Simulation summary

CoPd2Ni3 [Amm2], (010) surface, 5.6 Å film; GGA-PBE; surface formation energy: 1.82 J/m2
AuInSn [C2/m], (001) surface, 11.6 Å film; GGA-PBE; workfunction: 4.08 eV
CoNiB2 [Amm2], neutral C interstitial, 24-atom cell, from the pure elements; MACE-MPA-0 (machine-learned potential); defect formation energy: 3.42 eV
CuSnO2 [P4mm], sheet, 3 layers; PBE+D3(BJ) (remark: doubtful); workfunction: 5.13 eV
TiMoGe2Si2 [F222, no. 22]; GGA-PBE; calculated bandgap energy: 0.00 eV
tetradymite-type Sb2SeTe2, atomically thin sheet, 2 ML; PBE+D3(BJ); energy of cleavage: 0.46 J/m2
In3BN4 [P-43m]; GGA-PBEsol; crystallographic density Dx: 6.881 g/cm³; average nearest-neighbour interatomic distance: 1.829 Å; length of lattice vector a: 4.630 Å; B–neighbour distance averaged over the 4 closest atoms: 1.632 Å; In–neighbour distance averaged over the 4 closest atoms: 2.158 Å
α-quartz GeO2 [P3221]; GGA-PBEsol; length of lattice vector a: 4.988 Å; length of lattice vector c: 5.692 Å; crystallographic density Dx: 4.250 g/cm³ [experiment: a = 4.984, c = 5.648 Å (α-quartz type), density 4.228 g/cm³ (α-quartz type, 298 K)]
MnFe2(001) surface [Fmmm, no. 69], t_film = 6.0 Å; GGA-PBE; calculated bandgap energy: 0.00 eV
In2Sb2S3Te3 [Cm, no. 8], atomically thin sheet, 2 ML; PBE+D3(BJ); average nearest-neighbour interatomic distance: 2.720 Å; separation of the outermost nuclei along the surface normal: 16.27 Å; average layer spacing d_avg: 9.492 Å
Zr3CN2 [P-1, no. 2], C-site Si, on 1 of 4 sublattice sites; SevenNet-0 (machine-learned potential); substitution energy E_sub: 3.01 eV
Mg2SnGeO6 [R3, no. 146], neutral Ge-site vacancy, cell size N_atoms = 40; HSE; calculated maximum gap around the Fermi energy: 2.148 eV; calculated energy of the lowest unoccupied state relative to the highest occupied state: 0.000 eV; total magnetization of the cell: 4 μB; maximum spin magnetic moment on a single atom: 0.626 μB